DFT results

r2SCAN meta-GGA run on InGaZnO₄ in a low-density amorphous state at 5.53 g/cm³, Zn atom (bonded to 4 O; 3.71 Å from the defect) at an O vacancy (charge 0; the missing O was bonded to 2 In and 1 Zn; nearest metals In at 1.6 Å, In at 1.9 Å, Zn at 3.4 Å, Zn at 3.4 Å and Zn at 3.5 Å) (remark: not checked against measurements; a learned potential made the glass; with the core hole its sign may differ) finished: initial-state Zn 1s binding energy relative to the average for zinc in the defect-free film = 0.10 eV, Zn 1s binding energy shift in the initial-state approximation, relative to the same atom without the defect = -0.28 eV